First-principles data

Compound & Symmetry & System & Method & Remark & Result \\
\hline
AgCs2As & Cmcm, no. 63 & +4.5% biaxial strain in the (001) plane & PET-OMAD-S (machine-learned potential) & - & strain-induced change in total energy 13.61 meV per atom; mean in-plane stress σ∥ (positive = tensile) 1.229 GPa \\
ordered YP0.5Sb0.5 & P4/mmm, no. 123 & - & LDA (VWN) & - & calculated VBM–CBM gap 0.0 eV \\
Na5LiCl3Br3 & P1 & - & WC & doubtful: it includes the strain energy of another functional's geometry & heat of formation -1.7 eV atom⁻¹ \\
MgCu2SiO4 & C2/m, no. 12 & - & BEEF-vdW & - & mean atomic volume 11 Å3/atom \\